Computed values

Formula; Case; Theory; Remark; Uncorrected E_form of the added H (reference H2, 0 K) [eV]
ferroelectric o-phase (Pca21) Hf0.5Zr0.5O2 (001) layer between two grounded Ti-terminated TiN (111) contacts; 8 cation planes thick, ordered alloy, rock-salt TiN strained to fit the film, abrupt single-domain model, polarization counted from cubic fluorite, polarized from bottom to top, with one added H atom between cation planes 2 and 3 from the bottom, one per 79 Å², neutral cell; spin-polarized r2SCAN+rVV10 on geometries relaxed without spin; "not checked against measurements; the defect may be spread over several sites; the film became distorted at an interface"; 0.85